- B3 Ca5 F1 O9 (Cm), +1.5% uniaxial strain along [010], other dimensions held: DFT (PBEsol) lowest zone-center optical phonon frequency (negative if imaginary) 43.74 cm^-1, relative permittivity ε_r (electronic contribution, averaged over directions) 2.974, orientationally averaged refractive index in the long-wavelength limit 1.725
- Ge1 O4 Pb1 (Pnc2): DFT (PBEsol) (remark: doubtful: the gap is so narrow that the bands may be inverted) electron band mass 0.10 m₀
- Ag1 Se2 Y1 (C2/m): hybrid DFT (HSE06) ΔE_f -1.44 eV/atom
- Mg2 O4 Pd1 (Cmmm): DFT (r2SCAN) ΔE_f -2.01 eV/atom